DFT results

The (110) surface of β-tin elemental silicon in I4_1/amd, no. 141 (8.5 Å thick film) was studied in LDA (remark: doubtful: it includes the strain energy of another functional's geometry), where its surface energy equals 1.40 J m⁻². As measured, Si (Fd-3m) has a surface energy of 1.81 J/m² (single crystal, (110) face, double cantilever beam).